Simulation summary

| compound | space group | method | remark | B/G | P-wave velocity V_P [km/s] | transverse acoustic velocity [km/s] | mean sound velocity v_m [km/s] | θ_D [K] | κ_min [W/(m·K)] |
|---|---|---|---|---|---|---|---|---|---|
| Ba2SrZn3 | P4/mmm | r2SCAN | metallic, and in good metals electrons carry most of the heat | 1.47 | 3.14 | 1.88 | 2.08 | 195 | 0.38 |